Simulation summary

1. Sc₇CBr₁₂ (space group #146): r2SCAN+rVV10 energy offset ΔE to the next same-spin valence band 0.00 eV
2. Tl₂TaCl₆ (space group #12): r2SCAN+rVV10 energy offset ΔE to the next same-spin valence band 2.82 eV
3. Sr₂Ti₁₃O₂₂ (space group #5): r2SCAN+U energy offset ΔE to the next same-spin valence band 0.01 eV
4. Li₂AmBr₆ (space group #162): r2SCAN+rVV10 energy offset ΔE to the next same-spin valence band 0.28 eV